DFT results

Calculations on an As vacancy decorated with 2 F near the interface of Al₂O₃ on an As-terminated GaAs(001) substrate (depth 0.7 Å in the GaAs, upper As-terminated (001) face against Al₂O₃, interface 1) with hybrid DFT (HSE06) (remark: one site in one model; includes a wider rearrangement of the stack; the defect moves or rebonds away from this site; not checked against measurements) yield a binding energy (positive if bound) relative to 2 separate atoms of interstitial F 8.9 Å into the GaAs (Fermi level at mid-gap of GaAs) of 6.36 eV and a binding energy (positive if bound) relative to 2 separate atoms of interstitial F 8.9 Å into the GaAs (Fermi level at the CBM of GaAs) of 4.50 eV.